{"formula": "tetragonal MgCo2B2", "sg": "I4/mmm", "case": "(100) face, film 3.4 angstroms in thickness", "xc": "LDA", "E_vac − E_F [eV]": 4.35}
{"formula": "tetragonal TaRuRhGe", "sg": "I-4m2", "case": "(100) face, film 6.0 angstroms in thickness", "xc": "BEEF-vdW", "E_vac − E_F [eV]": 4.70}
{"formula": "tetragonal W6Mo", "sg": "I4/mmm", "case": "(100) face, film 7.9 angstroms in thickness", "xc": "r2SCAN+SOC", "E_vac − E_F [eV]": 4.13}
{"formula": "Ta2Al", "sg": "I4/mcm", "case": "(101) surface, 5.9 Å film", "xc": "PBEsol", "E_vac − E_F [eV]": 4.28}
{"formula": "monoclinic Ta2VO6", "sg": "C2/m", "case": "(010) face, film 3.7 angstroms in thickness", "xc": "PBEsol", "E_vac − E_F [eV]": 3.87}
{"formula": "Ca3Pt2Au", "sg": "Cmmm", "case": "(100) surface, 9.8 Å film", "xc": "AM05", "E_vac − E_F [eV]": 2.29}
{"formula": "tetragonal Sr2CaMg3", "sg": "P4/mmm", "case": "(110) face, film 5.7 angstroms in thickness", "xc": "HSE06", "E_vac − E_F [eV]": 2.74}
{"formula": "orthorhombic MoRu2Ni", "sg": "Imm2", "case": "(100) face, film 8.1 angstroms in thickness", "xc": "HSE06", "E_vac − E_F [eV]": 4.36}
{"formula": "monoclinic W2P3", "sg": "C2/m", "case": "(100) face, film 10.4 angstroms in thickness", "xc": "HSE06", "E_vac − E_F [eV]": 5.54}
{"formula": "tetragonal Nb3Au", "sg": "P4/mmm", "case": "(110) face, film 11.9 angstroms in thickness", "xc": "HISS", "E_vac − E_F [eV]": 4.44}
{"formula": "CoPt2Ni", "sg": "Pmm2", "case": "(110) surface, 4.3 Å film", "xc": "PBEsol", "E_vac − E_F [eV]": 5.47}
{"formula": "tetragonal SrHfPd2", "sg": "P4/mmm", "case": "(110) face, film 9.6 angstroms in thickness", "xc": "HSE06", "E_vac − E_F [eV]": 2.86}